Calculated properties

Crystal; Symmetry; System; Method; Remark; WF [eV]
NiCu4Al2(010) slab; Cm; 8.9 Å film; DFT-LDA; -; 4.78
Ba3SnN(11-20) slab; P6_3/mmc; 7.6 Å film; rev-vdW-DF2; -; 2.33
MgRuGa(110) slab; I4mm; 11.2 Å film; HSE06 hybrid DFT; -; 4.23
scandium monogermanide(001) slab; I4_1/amd; 10.0 Å film; HISS; -; 2.80
CoAl2Si2(010) slab; C2/m; 3.7 Å film; DFT (PBEsol); -; 4.61
NbW2Mo4(100) slab; I4mm; 7.9 Å film; r²SCAN+SOC; -; 3.97
Ag4CuAl3(110) slab; P2/m; 4.9 Å film; r²SCAN+D4+SOC; -; 4.46
HfIrGe(100) slab; Pnma; 6.5 Å film; HSE06 hybrid DFT; -; 3.08
Ti4Ir3(0001) slab; P6_3/m; 11.0 Å film; HSE12s; -; 4.38
FeCo3Pd2(10-10) slab; P-3m1; 4.5 Å film; HSEsol; doubtful: the run may have ended in a false, metastable or unconverged electronic or spin state; 4.71
MgScZrIr(110) slab; F-43m; 14.1 Å film; r2SCAN meta-GGA; doubtful: the cells may differ in a second way, such as a distortion that only some of them made, so their differences needn't come from the stated change; 3.09
ZrSn2S2Se4; -; P substituting for Se (site 4 of 4) in a sheet, 1 in 12; SCAN+rVV10; doubtful; 6.39